First-principles data

With r2SCAN+D3(BJ)-ATM, we obtain for Si-site Al in a sheet of SiTe (1 in 18) (remark: doubtful) a work function of 4.6 eV.
Calculations on the (101) surface plane of tetragonal ZrTiPd intermetallic (P4/mmm) (12.2 Å film) with MVS yield a work function of 3.2 eV.